Li2TaNbO6 in R3, No. 146, neutral V_Nb defect, 40-atom cell, from the pure elements; DFT (r2SCAN); formation energy: 18.43 eV
SiO2 in P1, No. 1, neutral Li_i defect, 24-atom cell, Si-rich; DFT-PBE (remark: doubtful: it includes the strain energy of another functional's geometry); formation energy: 1.19 eV
moissanite-6H (SiC), neutral O_i defect, 48-atom cell, Si-rich; DFT (r2SCAN) (remark: doubtful: it includes the strain energy of another functional's geometry); formation energy: 1.10 eV
Cd4ZnSe4Te in Cm, No. 8, neutral V_Cd defect (site 1 of 4), 30-atom cell, from the pure elements; AM05 (remark: doubtful: it includes the strain energy of another functional's geometry); formation energy: 2.49 eV
α-Ga2O3, neutral V_Ga defect, 40-atom cell, Ga-rich; DFT-PBEsol; formation energy: 9.35 eV
phenacite-type Ge3N4, neutral Cu_i defect, 28-atom cell, N-rich; DFT-PBE; formation energy: 3.10 eV
CoNi3Si8 in Cmmm, No. 65, neutral V_Ni defect (site 1 of 2), 24-atom cell, from the pure elements; PET-OMat-S (machine-learned potential); formation energy: 2.60 eV
BiCl in C2/m, No. 12, neutral V_Bi defect (5-fold site), 24-atom cell, Cl-rich; vdW-DF (remark: doubtful: it includes the strain energy of another functional's geometry); formation energy: -0.28 eV
WMoS2Se2 in Pm, neutral S-on-Se antisite (site 4 of 4), 24-atom cell, from the pure elements; r2SCAN+D3(BJ); formation energy: -0.50 eV
Ta2NbC3 in I4/mmm, neutral Nb vacancy, 30-atom cell, from the pure elements; DFT-PBEsol; formation energy: 4.30 eV
ordered In0.5Ga1.5O3 in Cm, No. 8, neutral V_O defect (site 6 of 6), 30-atom cell, from the pure elements; DFT-PBE (remark: doubtful: it includes the strain energy of another functional's geometry); formation energy: 3.87 eV
ordered GeS0.5Se0.5 in R3m, No. 160, neutral Ge_Se defect, 28-atom cell, from the pure elements; PET-OMat-S (machine-learned potential); formation energy: 1.53 eV
ordered Ga0.5Al0.5P in P-4m2, No. 115, neutral P_i defect, 32-atom cell, from the pure elements; PET-OMat-S (machine-learned potential); formation energy: 3.08 eV
SiGe2N4 in P21/m, No. 11, neutral V_N defect (site 3 of 4), 28-atom cell, from the pure elements; DFT-PBEsol (remark: doubtful); formation energy: 4.19 eV
Co2HfSi2 in I4/mmm, neutral Si vacancy, under -1.5% of biaxial strain in the (001) plane (on the ordered crystal's own axes), 25-atom cell, from the pure elements; SevenNet-0 (machine-learned potential); formation energy: 2.75 eV
InAlAsBi in Pm, neutral Bi-on-In antisite (site 1 of 2), 32-atom cell, from the pure elements; MACE-MPA-0 (machine-learned potential); formation energy: 0.69 eV